Compound & System & Method & Remark & Result \\
\hline
alpha-cristobalite SiO2 (101) surface carrying 4.9 × 10¹⁴ single silanols/cm² & band of the bend of OH bonded to Si (the higher in wavenumber of 2 such; one mode per cell) at the reacting site after the step Zn-O-H* + Hf(NMe2)4 → Zn-O-Hf(NMe2)3* + HNMe2 (earlier: ZnMe2 binds at O-H and loses Me as CH4, then H2O replaces the grafted group's Me with OH, releasing CH4), 1.6 nm² surface cell & PBEsol & such values missed their lab check in r2SCAN+rVV10; the product may have lower forms & harmonic wavenumber 1187 cm-1 \\
clean (111) surface of copper & band of the C-C stretch of CH bonded to two C and Cu (mixed with the C-C stretch of CH bonded to two C; the lower in wavenumber of 2 such; one mode per cell) at the reacting site after the step RuCp2 → Ru(C5H5)* + C5H5*, 0.9 nm² surface cell & rev-vdW-DF2 & such values missed their lab check in r2SCAN+rVV10; the product may have lower forms & harmonic wavenumber 1071 cm-1 \\
ferroelectric orthorhombic hafnium(IV) oxide & magnesium incorporated on the hafnium sublattice neighboring silicon incorporated on the hafnium sublattice, charge -1, spin 1/2, about C1 symmetry, nucleus: Mg with 6 O at 2.03 to 2.40 Å, part of the defect, 2.84 Å from the atom with the most spin & HSE06 & this charge is never the stable one; the electron may be partly the host's own & quadrupole coupling eQVzz/h of ²⁵Mg -6.09 MHz; field-gradient asymmetry η 0.82; net spin on the atom (in its Voronoi cell) 0.000 electrons \\
zinc monoxide & antimony incorporated on the zinc sublattice, defect charge +2, spin moment 1 μB, 1×10²⁰ defects per cm³, phonon-electron scattering not included & HSE06 (partly with r2SCAN force constants) + T-matrix and Boltzmann transport & the same calculation in r2SCAN missed its lab check on dopants that give free carriers; the defect's scattering is probably a little low; leaves out scattering by the defect's spin or reorientation & mean phonon-defect scattering rate from the force-constant change alone (1.5 THz) 220 ns⁻¹; mean phonon-defect scattering rate from the force-constant change alone (2 THz) 180 ns⁻¹; mean phonon-defect scattering rate from the force-constant change alone (3 THz) 69 ns⁻¹; mean phonon-defect scattering rate from the force-constant change alone (4 THz) 69 ns⁻¹ \\